First-principles data

substitutional P at the Al site 4.2 Å below the Al/Ru-terminated RuAl(110) surface | rev-vdW-DF2 | vertical position of P above the clean surface's outermost atoms -4.23 Å | displacement Δr of P from its nominal lattice site 0.02 Å | shortest d(P–Ru) 2.47 Å | Bader charge on P -0.17 e | max. host atom displacement 0.12 Å